DFT results

* Ni$_2$ZnSe$_4$ (#141), $\mathrm{In_{Zn}}$, 1 in 4: LDA (remark: doubtful: it includes the strain energy of another functional's geometry) substitutional energy 0.37 eV
* PdHf$_2$Sb$_3$ (#115), $\mathrm{Au_{Pd}}$, 1 in 4: HSE06 (remark: doubtful: it includes the strain energy of another functional's geometry) substitutional energy 0.56 eV
* IrTi$_4$Zr (#12), $\mathrm{Hf_{Ti}}$ (13-fold site), 1 in 24: r²SCAN+SOC (remark: doubtful: it includes the strain energy of another functional's geometry) substitutional energy 0.34 eV
* CaCu2Zn9 (P6/mmm), In substituting for Zn (8-fold site), 1 in 27: LDA (remark: doubtful: it includes the strain energy of another functional's geometry) substitutional energy -0.14 eV
* Nb$_5$Ba$_2$O$_9$ (#123), $\mathrm{Na_{Ba}}$, 1 in 4: WC (remark: doubtful: it includes the strain energy of another functional's geometry) substitutional energy 2.38 eV
* Al$_6$Ba$_5$ (#187), $\mathrm{K_{Ba}}$ (5-fold site), 1 in 15: PBEsol substitutional energy 1.04 eV
* In$_3$NP$_2$ (#44), $\mathrm{S_{P}}$, 1 in 10: r2SCAN substitutional energy -0.48 eV
* A15 Mo$_3$Ge (#223), $\mathrm{Zn_{Ge}}$, 1 in 8: HSE06 substitutional energy 0.58 eV
* α-cristobalite GeO2 (P41212), Sb substituting for Ge, 1 in 8: HSE06 (remark: doubtful: it includes the strain energy of another functional's geometry) substitutional energy 2.68 eV
* YB$_6$ (#221), $\mathrm{Cd_{Y}}$, 1 in 8: HSE06 substitutional energy 4.83 eV
* Cu$_3$KSe$_2$ (#12), $\mathrm{Mg_{Cu}}$ (9-fold site), 1 in 18: r2SCAN substitutional energy -0.74 eV
* Mg$_4$SeTe$_3$ (#160), $\mathrm{As_{Se}}$, 1 in 4: AM05 (remark: doubtful: it includes the strain energy of another functional's geometry) substitutional energy 2.75 eV